{"formula": "bixbyite Sc2O3", "case": "hydrogen–nitrogen complex (H_i–N_O)", "xc": "PBE0", "remark": "N_O–H_i(+5) may not be converged", "transition level ε(+3/+5) measured from the VBM [eV]": 1.47}
{"formula": "SrAgSF", "sg": "P4/nmm", "case": "La on Sr's site, in the growth that favours it most", "xc": "r2SCAN with HSE06 band edges", "remark": "further charges may be stable; The perfect crystal gains by a distortion that a defect or a carrier set off in another calculation, so it is probably unstable at 0 K, and these numbers are for the undistorted form", "defect formation energy at mid-gap [eV]": 0.18}